DFT results

Q: What does PBEsol give for Zn9Te8Cl (Cm) (middle pair)?
A: The shortest Cl–Cl distance is 6.077 Å.

Q: What does PBE+D3(BJ) give for Ta2Pt2S5ClSe2 (Cm) (close pair)?
A: The shortest Cl–Cl distance is 3.379 Å.